[PBEsol on r²SCAN+rVV10 geometries] (Sb, N) co-doped rutile TiO2 with 1 Sb replacing Ti and 1 N replacing O in 8 formula units, lowest arrangement found, stress-free, space group Imm2, the ideal rutile cell's axes a ≤ b (remark: not checked against measurements): ⟨Z*_aa⟩ of N = -2.56 e, mean Born effective charge Z*_bb of N = -2.56 e, mean Born effective charge Z*_cc of N = -5.09 e, ⟨Z*_aa⟩ of O = -2.94 e, mean Born effective charge Z*_bb of O = -2.94 e, mean Born effective charge Z*_cc of O = -3.51 e
[optB88-vdW//rev-vdW-DF2] Ni(CH3C(O)CHC(CH2)O)(acac) adsorbed on Si-terminated NiSi2(111), acac: acetylacetonate (remark: the same calculation in rev-vdW-DF2 missed its lab check; some starts fell apart, so it may be short-lived): energy of formation from Ni(s), CH4(g), H2O(g) and H2(g) = 8.05 eV
[r²SCAN+rVV10] clean (101) surface of anatase TiO2 with 2.6 O nm⁻² exchanged for Br at a ratio of 2 Br per O, 1.16 nm² cell: mean net atomic charge (Bader) before modification, surface Ti that gains 1 added Br neighbours = 2.31 e, mean net atomic charge (Bader) after modification, surface Ti with 1 added Br neighbours = 2.27 e, pre-modification average Ti–O back-bond distance (bonds that remain unbroken) at surface Ti sites that bind 1 added Br = 1.950 Å, mean interatomic distance along intact Ti–O back bonds in the modified surface, for surface Ti binding 1 added Br = 1.945 Å
[rev-vdW-DF2] Nb on Hf's site beside a vacancy of S in free-standing monolayer 1T-HfS2 (remark: depends on the cell's size; not checked against measurements): formation energy when neutral (from bcc Nb, hcp Hf and α-S) = 5.16 eV
[hybrid DFT (HSE06)] cubic Y2O3 in Ia-3, F on O's site, charge 0, spin 1/2, about C1 symmetry, nucleus: O with 4 Y at 2.21 to 2.29 Å, 4.32 Å from the atom with the most spin (remark: this charge is never the stable one): integrated p spin density inside the atomic PAW sphere = 0.014 electrons
[HSE06 (relaxed in HSE06)] water interstitial (H2O or 2 OH) in amorphous In-Ga-Zn oxide of atomic ratio In:Ga:Zn = 1:1:2, mean over sites beside voids (remark: a learned potential made the glass; not checked against measurements, and a related check on crystals missed): total energy of the two-hydroxyl configuration minus that of the molecular configuration = -0.57 eV
[ωB97X-D3(BJ)] gaseous Pd(CO)2⁺, doublet, cation of: dicarbonylpalladium: energy of zero-point vibrations = 0.422 eV, lowest vibrational frequency in the harmonic approximation = 69 cm^-1, largest harmonic wavenumber = 2350 cm^-1
[rev-vdW-DF2] CH3O on Ir(111) with 7.8 preadsorbed Cl atoms per nm², 1.03 nm² cell (remark: this method missed its lab check on clean surfaces; the layer rearranges into a higher form than its reference, and a lower one may exist; the search may have missed a lower arrangement of the layer): formation energy taking CH4(g), H2O(g) and H2(g) as reference states = 1.75 eV, coverage-induced change in adsorption energy from the clean surface (positive if weaker) = 0.62 eV
[LAK on r²SCAN geometries] amorphous In-Ga-Zn-O (In:Ga:Zn = 4:2:3), O atom (bonded to 1 In, 1 Ga and 1 Zn; to 1 In, 2 Ga and 1 Zn without the defect; 2.94 Å from the defect) at an O vacancy (charge +2; the missing O was bonded to 1 In, 1 Ga and 2 Zn; nearest metals Zn at 2.1 Å, In at 2.5 Å, Ga at 2.6 Å, Zn at 2.7 Å and Zn at 3.5 Å) (remark: such values missed their lab check; a learned potential made the glass; includes a lasting rearrangement of the glass): ¹⁷O quadrupolar coupling constant C_Q = 4.59 MHz
[ωB97M-V/SMD//B3LYP-D4] oxidation of Si(SiH3)(SnH3)(OH)-SiH3 (a cluster analogue of SiGeSn) at its Si-Si linkage by H2O2 in aqueous media, 3 further explicit waters, etchant at 1 mol/L, one-step oxidation (remark: this method missed its lab check): electronic complexation energy (reactant complex minus separated reactants) = -38.2 kJ mol⁻¹, relative electronic energy of the product complex (separated reactants set to zero) = -561.6 kJ mol⁻¹
[PBE0-D3(BJ)//ωB97X-D3(BJ)] pre-reactive complex of the abstraction MoBr4 + SiH3 → MoBr3 + SiH3Br in the gas phase, quartet (remark: not checked against measurements): H − H(separated reactants) at 298 K = -71.3 kJ mol⁻¹
[PBE0-D3(BJ)//ωB97X-D3(BJ)] the gas-phase ion-pair formation e⁻ + AlCpH2 → AlCpH⁺ + H⁻ + e⁻ (remark: not checked against measurements): thermochemical threshold E_th(0 K) = 7.98 eV
[HISS] an O vacancy in amorphous Ga-Zn oxide (Ga:Zn = 1:5), 150-atom sample no. 1, Fermi level at the conduction band minimum, against ½O2 (remark: a learned potential made the glass; not checked against measurements): E_form,min + E_mig (long-range), charge +2 = 5.36 eV
[rev-vdW-DF2] reaction cyclo[CH2CH2CHCHCH]* → CpH* + H* on Si-terminated IrSi(011) (axes b < a < c) (remark: not checked against measurements): reaction energy relative to isolated adsorbed species, without coadsorbate interactions = 0.08 eV
[DFT (r2SCAN)] amorphous In-Ga-Zn oxide (In:Ga:Zn = 10:1:1) (remark: a learned potential made the glass): average In-O bond length = 2.181 Å, average Ga-O bond length = 1.891 Å, average Zn-O bond length = 2.023 Å, average number of nearest neighbors per In atom = 5.51, average number of nearest neighbors per Ga atom = 4.40, average number of nearest neighbors per Zn atom = 4.33
[r²SCAN+rVV10] HfO2(-111) (monoclinic, hydroxylated, terminal OH 2.3/nm², bridging OH 2.3/nm²), band of the torsion of OH bonded to Hf (mixed with the Hf-O stretch of OH bonded to Hf; one mode per cell) at the reacting site before the step O-H* + SiMe3Cl → O-SiMe3* + HCl, 1.3 nm² cell (remark: not checked against measurements): per-cell infrared absorption intensity for light polarized normal to the surface = 61 km/mol
[DFT (LDA)] Al-doped rutile TiO2 with 2 Al replacing Ti and 1 O vacancy per 16 formula units, lowest arrangement found, (110) film clamped to the lattice of RuO2, space group Cm, the ideal rutile cell's axes a ≤ b, single domain at 0 K and fixed strain (remark: the same calculation in r2SCAN+rVV10 missed its lab check; the rutile cell can't hold a distortion that may lower it; for one orientation of the dopants; the cell is polar, so this may be a frozen ferroelectric's response; undoped rutile TiO2 comes out much too soft): mean zero-frequency dielectric permittivity ε(0) = 70.8, static dielectric constant perpendicular to the film = 61.3, zero-frequency relative permittivity along a = 65.5, total (electronic + ionic) dielectric constant along b = 65.5, static ε_r along c = 81.4
[scalar-relativistic LDA] an isolated pair of neutral Mn and Kr atoms, lowest electronic state found, relative to the separate atoms (remark: not checked against measurements): interatomic potential energy U(r) at r = 2 Å = 1.897 eV, interatomic potential energy U(r) at r = 2.2 Å = 0.870 eV, interatomic potential energy U(r) at r = 2.4 Å = 0.419 eV, interatomic potential energy U(r) at r = 2.6 Å = 0.202 eV, interatomic potential energy U(r) at r = 2.8 Å = 0.085 eV, interatomic potential energy U(r) at r = 3 Å = 0.016 eV
[r²SCAN+rVV10 + harmonic transition-state theory on rescaled r²SCAN geometries and vibrations] TiSi in Pnma, diffusion of interstitial boron, in the fastest direction, along [010] (remark: not checked against measurements; most of the impurity would be trapped at vacancies, so a measured diffusivity would be lower): base-10 logarithm of the diffusivity D (m²/s) at 100 °C = -30.2, base-10 logarithm of the diffusivity D (m²/s) at 400 °C = -19.6, base-10 logarithm of the diffusivity D (m²/s) at 800 °C = -14.7, diffusion activation energy Q (from the slope of the Arrhenius plot at 400 °C) = 1.76 eV, log10 of the diffusion pre-exponential factor D_0 (m²/s) at 400 °C = -6.4
[PBEsol on HSE06 geometries] w-AlN, nitrogen vacancy, charge +2, spin 1/2, about C3v symmetry: sum of Al atomic spin populations = 0.70 electrons, sum of N atomic spin populations = 0.29 electrons
[PBE0-D3(BJ)//ωB97X-D3(BJ)] the gas-phase ion-pair formation e⁻ + Hguan → CH3CHNHC(N(CH3)2)NCH(CH3)2⁺ + CH3⁻ + e⁻, parent molecule: N,N'-diisopropyl-N'',N''-dimethylguanidine (remark: not checked against measurements): thermochemical threshold E_th(0 K) = 8.96 eV
[DFT (r2SCAN)] amorphous InGaZnO4 of low density (5.53 g/cm³), Zn atom (bonded to 4 O; 3.12 Å from the defect) at an O vacancy (charge 0; the missing O was bonded to 2 In and 2 Zn; nearest metals In at 1.6 Å, In at 1.9 Å, Zn at 2.4 Å, Zn at 3.1 Å and Ga at 3.6 Å) (remark: not checked against measurements; a learned potential made the glass; with the core hole its sign may differ): initial-state Zn 1s binding energy relative to the average for zinc in the defect-free film = 0.59 eV, defect-induced initial-state shift in the Zn 1s binding energy of the same atom = 0.36 eV
[a collision-limit estimate on ωB97M-V//PBE0-D3(BJ)] the gas-phase reaction Y(acnac)3 → Y(acnac)2 + acnac, acnac: 4-methylamino-3-penten-2-onato (remark: not checked against measurements; the functionals disagree widely): upper bound on log10(k∞/s⁻¹) at 200 °C = -36.1, upper bound on log10(k∞/s⁻¹) at 300 °C = -26.1, upper bound on log10(k∞/s⁻¹) at 400 °C = -19.1
[RPBE + transition-state theory with a kT/h prefactor] a-HfO2/a-SiO2 interface with a nearby oxygen vacancy, 5.4 Å into the amorphous SiO2 from interface 1, total charge 0, reaction: Si-Si + H2 → Si-H + H-Si (remark: one path at one site in one model; the products have a lower arrangement; not checked against measurements): zero-point-corrected log10 of the reverse reaction rate in s⁻¹ at 125 °C = -10.6, zero-point-corrected log10 of the reverse reaction rate in s⁻¹ at 400 °C = -0.8